Task: estimate the r2SCAN+D4 result for titanium(III) oxyfluoride (P4/mmm).
Answer: energy width ΔE of the transparent range above the lowest plasmon resonance 2.01 eV, spectral width of the hyperbolic region 0.70 eV, metric chroma (C*) 31, L* 75, CIELAB a* 3 and CIE 1976 colour parameter b* 31